Calculated properties

Formula, Space group, System, Method, Static relative permittivity, experimental value
wurtz-stannite MgCu2SiSe4, -, -, r²SCAN, 9.0, -
Li5HF4, R-3m, +3% biaxial strain in the (0001) plane, r²SCAN, 10.9, -
Si2S3O, C2, -, r2SCAN+D3(BJ)-ATM, 6.4, -
HfGeSi2O8, Immm, -, PBEsol, 25.1, -
ZnMg3SeS3, Pmm2, -, r²SCAN, 7.0, -
Ga2O3, Ia-3, at 4.5 GPa, PBEsol, 12.3, Ga2O3 (C2/m) at ambient pressure: static permittivity = 10 (approximate)
6H-SiC, -, biaxially strained by +3% in the (11-20) plane, r2SCAN+D3(BJ), 10.2, "unstrained SiC (6H, P63mc): static permittivity = 10 (300 K)"
Ba2Ag2SeTeF2, P4mm, -, r2SCAN+D3(BJ)-ATM, 13.2, -
YNbO4, Cmcm, -, r²SCAN, 10.1, -
HfZr2SnO8, P-42m, -, r²SCAN, 35.3, -
Be2STe, I-42d, "under biaxial strain of +3.6% in the (001) plane, other dimensions fixed", PBEsol, 8.8, -
NaAuPbSe2, P2/c, -, PBEsol, 19.2, -